SrCu2O2 (I41/amd) by r2SCAN => absolute value of the nuclear quadrupole coupling constant of copper 51.9 MHz, Cu NQR frequency ν_NQR (highest line) 27.1 MHz, principal EFG component Vzz at the O site -3.56 ×10²¹ V/m², asymmetry parameter η of the O EFG tensor 0.52, absolute value of the nuclear quadrupole coupling constant of oxygen 2.20 MHz, O NQR frequency ν_NQR (highest line) 0.631 MHz
LaNiZn2Al (Imm2) by r2SCAN => volume-specific absorption cross-section σ_abs/V of a small sphere in H₂O (400–700 nm) 20 μm²/μm³, volume-specific absorption cross-section σ_abs/V of a small sphere in H₂O (700–1350 nm) 5.3 μm²/μm³
GdMgIn (P-62m) by r2SCAN => number of electrons in occupied 5p states per In atom 3.1, centre of gravity of the occupied In 5p states with respect to the Fermi energy -1.88 eV
CaRu4Sb12 skutterudite by r2SCAN => formation energy -0.33 eV per atom
Na2B29 (Imm2) by r2SCAN => single-crystal elastic constant C11 389 GPa, single-crystal elastic constant C12 35.1 GPa, single-crystal elastic constant C13 97.4 GPa, single-crystal elastic constant C22 375 GPa, single-crystal elastic constant C23 43.2 GPa, single-crystal elastic constant C33 436 GPa
Ba7Ge(BO3)6 (R-3) by r2SCAN => energy separation ΔE to the next valence band 0.00 eV
Ca2Au2Sb (Immm) by r2SCAN+rVV10 => shortest Au–Au distance 2.73 Å, closest Au–Sb contact distance 2.94 Å, closest Ca–Au contact distance 3.11 Å
Mg2PdZn (Cmcm) by r2SCAN => ħω_p (intraband, unscreened) 6.07 eV, smallest principal value of unscreened ħω_p 5.90 eV, ħω of the lowest plasmon 11.79 eV, quasi-static Q_LSPR (−ε1/ε2) at 633 nm 0.98, solar absorptivity of the opaque material 26 %, visible light transmission (VLT) through a 10 nm film 27 %
Li3CeTe3 (R-3) by r2SCAN+rVV10 => avg. Bader vol. (Li) 4.1 Å3, avg. Bader vol. (Ce) 22.7 Å3, avg. Bader vol. (Te) 55.5 Å3
TiFe6Ga6 (Immm) by r2SCAN => Fermi-level DOS projected onto Ti 3d orbitals (per eV per Ti atom) 0.91, Fermi-level DOS projected onto Fe 3d orbitals (per eV per Fe atom) 0.50, Fermi-level DOS projected onto Ga 4s orbitals (per eV per Ga atom) 0.031, Fermi-level DOS projected onto Ga 4p orbitals (per eV per Ga atom) 0.20
Sc4ZrAl2 (R-3m) by r2SCAN (remark: metallic, and in good metals electrons carry most of the heat) => Pugh's ratio B/G 1.89, longitudinal sound velocity vL 5.80 km s⁻¹, transverse sound velocity 3.23 km s⁻¹, mean sound velocity vm 3.60 km s⁻¹, ΘD 384 K, theoretical minimum κL 0.88 W/m-K
Ba2CuSi2O7 (C2/c) by r2SCAN => number of electrons in occupied 2p states per O atom 5.2, normalized first moment of the occupied O 2p projected density of states about the VBM -2.95 eV